At the DFT-PBE level, the (001) surface of Na4S4Sn (space group P-421c) (film 6.9 angstroms in thickness) shows an electron affinity of 3.43 eV.
At the DFT-PBEsol level, the (001) surface of γ-AlLiO2 (film 7.8 angstroms in thickness) shows an electron affinity of 2.56 eV.